Simulation summary

formula & space group & theory & result \\
\hline
CuAu6Al & Cmmm & r2SCAN & ⟨V$_{Bader}$⟩(Cu) 11.3 Å3; ⟨V$_{Bader}$⟩(Au) 19.0 Å3; ⟨V$_{Bader}$⟩(Al) 6.8 Å3 \\
orthorhombic MnSc$_{2}$B$_{6}$ & Pbam, orthorhombic & r2SCAN & ⟨V$_{Bader}$⟩(Sc) 9.1 Å3; ⟨V$_{Bader}$⟩(Mn) 9.7 Å3; ⟨V$_{Bader}$⟩(B) 9.1 Å3 \\
La3GaSi2 & Pnma & r2SCAN & ⟨V$_{Bader}$⟩(La) 26.2 Å3; ⟨V$_{Bader}$⟩(Ga) 22.1 Å3; ⟨V$_{Bader}$⟩(Si) 30.3 Å3 \\
PtCuAl3 & P21/m & r2SCAN & ⟨V$_{Bader}$⟩(Pt) 33.9 Å3; ⟨V$_{Bader}$⟩(Cu) 17.2 Å3; ⟨V$_{Bader}$⟩(Al) 8.5 Å3 \\
cubic CrMoNbTa & F$\bar{4}$3m, cubic & r2SCAN & ⟨V$_{Bader}$⟩(Ta) 16.5 Å3; ⟨V$_{Bader}$⟩(Nb) 15.1 Å3; ⟨V$_{Bader}$⟩(Mo) 18.4 Å3; ⟨V$_{Bader}$⟩(Cr) 13.6 Å3 \\
triclinic C$_{28}$H$_{32}$N$_{16}$ & P$\bar{1}$, triclinic & r2SCAN+rVV10 & ⟨V$_{Bader}$⟩(C) 8.9 Å3; ⟨V$_{Bader}$⟩(H) 6.6 Å3; ⟨V$_{Bader}$⟩(N) 13.1 Å3 \\
La12Rh6In & Im-3 & r2SCAN & ⟨V$_{Bader}$⟩(La) 28.3 Å3; ⟨V$_{Bader}$⟩(Rh) 27.3 Å3; ⟨V$_{Bader}$⟩(In) 48.0 Å3 \\
tetragonal SnLaSe & I4/mmm, tetragonal & r2SCAN+rVV10 & ⟨V$_{Bader}$⟩(La) 22.3 Å3; ⟨V$_{Bader}$⟩(Sn) 30.9 Å3; ⟨V$_{Bader}$⟩(Se) 31.4 Å3 \\
triclinic C$_{13}$H$_{17}$BO$_{3}$ & P$\bar{1}$, triclinic & r2SCAN+rVV10 & ⟨V$_{Bader}$⟩(C) 9.7 Å3; ⟨V$_{Bader}$⟩(H) 6.9 Å3; ⟨V$_{Bader}$⟩(B) 2.1 Å3; ⟨V$_{Bader}$⟩(O) 16.9 Å3 \\
hexagonal MoNbSe$_{4}$ & P$\bar{6}$m2, hexagonal & r2SCAN+rVV10 & ⟨V$_{Bader}$⟩(Nb) 13.5 Å3; ⟨V$_{Bader}$⟩(Mo) 14.2 Å3; ⟨V$_{Bader}$⟩(Se) 25.4 Å3 \\
orthorhombic Cu$_{2}$SiTe$_{3}$ & Fdd2, orthorhombic & r2SCAN+rVV10 & ⟨V$_{Bader}$⟩(Cu) 16.6 Å3; ⟨V$_{Bader}$⟩(Si) 17.7 Å3; ⟨V$_{Bader}$⟩(Te) 34.2 Å3 \\
rhombohedral CrKRb$_{2}$I$_{6}$ & R$\bar{3}$, rhombohedral & r2SCAN+U+rVV10 & ⟨V$_{Bader}$⟩(Rb) 32.1 Å3; ⟨V$_{Bader}$⟩(K) 21.6 Å3; ⟨V$_{Bader}$⟩(Cr) 11.8 Å3; ⟨V$_{Bader}$⟩(I) 52.9 Å3 \\
monoclinic Pt$_{2}$NiMg$_{8}$ & C2/m, monoclinic & r2SCAN & ⟨V$_{Bader}$⟩(Mg) 7.2 Å3; ⟨V$_{Bader}$⟩(Ni) 46.4 Å3; ⟨V$_{Bader}$⟩(Pt) 47.7 Å3 \\
cubic GaCoSc$_{2}$ & Fm$\bar{3}$m, cubic & r2SCAN & ⟨V$_{Bader}$⟩(Sc) 11.5 Å3; ⟨V$_{Bader}$⟩(Co) 21.9 Å3; ⟨V$_{Bader}$⟩(Ga) 24.8 Å3 \\
tetragonal Pt$_{3}$MgSc$_{2}$ & P4/mmm, tetragonal & r2SCAN & ⟨V$_{Bader}$⟩(Sc) 9.8 Å3; ⟨V$_{Bader}$⟩(Mg) 5.4 Å3; ⟨V$_{Bader}$⟩(Pt) 25.7 Å3 \\
monoclinic Pt$_{4}$Ni$_{2}$Mo$_{3}$ & C2/m, monoclinic & r2SCAN & ⟨V$_{Bader}$⟩(Mo) 12.9 Å3; ⟨V$_{Bader}$⟩(Ni) 10.9 Å3; ⟨V$_{Bader}$⟩(Pt) 16.9 Å3 \\
orthorhombic BeAgSrF$_{5}$ & Cmcm, orthorhombic & r2SCAN & ⟨V$_{Bader}$⟩(Ag) 23.1 Å3; ⟨V$_{Bader}$⟩(Sr) 17.2 Å3; ⟨V$_{Bader}$⟩(Be) 1.3 Å3; ⟨V$_{Bader}$⟩(F) 16.3 Å3 \\
orthorhombic TcCsF$_{5}$ & Pmc2$_{1}$, orthorhombic & r2SCAN & ⟨V$_{Bader}$⟩(Cs) 36.1 Å3; ⟨V$_{Bader}$⟩(Tc) 10.6 Å3; ⟨V$_{Bader}$⟩(F) 16.1 Å3 \\
orthorhombic AgTlF$_{4}$ & Cmmm, orthorhombic & r2SCAN & ⟨V$_{Bader}$⟩(Tl) 16.3 Å3; ⟨V$_{Bader}$⟩(Ag) 19.4 Å3; ⟨V$_{Bader}$⟩(F) 16.1 Å3 \\
orthorhombic YbSmSe$_{3}$ & Cmcm, orthorhombic & r2SCAN+rVV10 & ⟨V$_{Bader}$⟩(Sm) 18.5 Å3; ⟨V$_{Bader}$⟩(Yb) 15.1 Å3; ⟨V$_{Bader}$⟩(Se) 31.6 Å3 \\
NaSrBiBr6 & P-31c & r2SCAN+rVV10 & ⟨V$_{Bader}$⟩(Na) 10.1 Å3; ⟨V$_{Bader}$⟩(Sr) 19.5 Å3; ⟨V$_{Bader}$⟩(Bi) 21.9 Å3; ⟨V$_{Bader}$⟩(Br) 42.0 Å3 \\
tetragonal AgRb$_{4}$Cl$_{6}$ & P4/mnc, tetragonal & r2SCAN+rVV10 & ⟨V$_{Bader}$⟩(Rb) 26.7 Å3; ⟨V$_{Bader}$⟩(Ag) 17.3 Å3; ⟨V$_{Bader}$⟩(Cl) 33.4 Å3 \\
triclinic C$_{18}$H$_{34}$N$_{4}$O$_{6}$ & P$\bar{1}$, triclinic & r2SCAN+rVV10 & ⟨V$_{Bader}$⟩(C) 7.3 Å3; ⟨V$_{Bader}$⟩(H) 5.7 Å3; ⟨V$_{Bader}$⟩(O) 17.4 Å3; ⟨V$_{Bader}$⟩(N) 13.4 Å3 \\
tetragonal In$_{2}$ZnTi$_{5}$ & I4/mmm, tetragonal & r2SCAN & ⟨V$_{Bader}$⟩(Ti) 14.6 Å3; ⟨V$_{Bader}$⟩(Zn) 21.6 Å3; ⟨V$_{Bader}$⟩(In) 23.9 Å3 \\
monoclinic C$_{5}$H$_{3}$NO$_{5}$ & C2/c, monoclinic & r2SCAN+rVV10 & ⟨V$_{Bader}$⟩(C) 8.8 Å3; ⟨V$_{Bader}$⟩(H) 4.2 Å3; ⟨V$_{Bader}$⟩(O) 15.9 Å3; ⟨V$_{Bader}$⟩(N) 6.8 Å3 \\
orthorhombic Ni$_{2}$Ca$_{2}$O$_{5}$ & Pbam, orthorhombic & r2SCAN+U & ⟨V$_{Bader}$⟩(Ca) 11.2 Å3; ⟨V$_{Bader}$⟩(Ni) 8.5 Å3; ⟨V$_{Bader}$⟩(O) 12.1 Å3 \\
CdCm6Si2S14 & P3 & r2SCAN & ⟨V$_{Bader}$⟩(Cd) 15.4 Å3; ⟨V$_{Bader}$⟩(Cm) 19.3 Å3; ⟨V$_{Bader}$⟩(Si) 5.4 Å3; ⟨V$_{Bader}$⟩(S) 26.0 Å3 \\
hexagonal GaPtHf & P$\bar{6}$2m, hexagonal & r2SCAN & ⟨V$_{Bader}$⟩(Hf) 13.3 Å3; ⟨V$_{Bader}$⟩(Pt) 23.8 Å3; ⟨V$_{Bader}$⟩(Ga) 14.6 Å3 \\
tetragonal GaTcTi$_{2}$ & P4/mmm, tetragonal & r2SCAN & ⟨V$_{Bader}$⟩(Ti) 10.3 Å3; ⟨V$_{Bader}$⟩(Tc) 20.8 Å3; ⟨V$_{Bader}$⟩(Ga) 19.2 Å3 \\
monoclinic CoLu$_{2}$Ge$_{2}$ & C2/m, monoclinic & r2SCAN & ⟨V$_{Bader}$⟩(Lu) 15.2 Å3; ⟨V$_{Bader}$⟩(Co) 16.4 Å3; ⟨V$_{Bader}$⟩(Ge) 22.5 Å3 \\
tetragonal Be$_{2}$GeSiN$_{4}$ & I$\bar{4}$, tetragonal & r2SCAN & ⟨V$_{Bader}$⟩(Be) 1.5 Å3; ⟨V$_{Bader}$⟩(Ge) 8.1 Å3; ⟨V$_{Bader}$⟩(Si) 3.2 Å3; ⟨V$_{Bader}$⟩(N) 13.9 Å3 \\
cubic FeMnNbHf & F$\bar{4}$3m, cubic & r2SCAN & ⟨V$_{Bader}$⟩(Hf) 13.2 Å3; ⟨V$_{Bader}$⟩(Nb) 14.9 Å3; ⟨V$_{Bader}$⟩(Mn) 15.3 Å3; ⟨V$_{Bader}$⟩(Fe) 15.6 Å3 \\